## SiH3SiH adsorbed on Ni/Si-terminated NiSi(111)
rev-vdW-DF2 results
remark: this method missed its lab check; some starts fell apart, so it may be short-lived
energy of formation from SiH4(g) and H2(g): -0.86 eV

## Co(C2H4) adsorbed on Co(0001)
r2SCAN+rVV10//rev-vdW-DF2 results
remark: the same calculation in rev-vdW-DF2 missed its lab check
formation energy referenced to solid Co and gas-phase CH4 and H2: 2.19 eV

## interstitial F in amorphous In-Ga-Zn oxide (In:Ga:Zn = 2:1:1), at a site where it rests at charge -1 as a fluoride ion, with F bonded to In at 2.21 Å, In at 2.25 Å, Fermi level at the conduction band minimum, against ½F2
HSE06 (relaxed in HSE06) results
remark: a learned potential made the glass; not checked against measurements; one site in one model; includes a lasting rearrangement of the glass
defect formation energy, q = -1: -2.99 eV

## TaSi2 (tantalum disilicide) in P6_222, neutral silicon vacancy (VSi)
DFT-r2SCAN results
remark: not checked against measurements
formation energy relative to bulk Si: 1.99 eV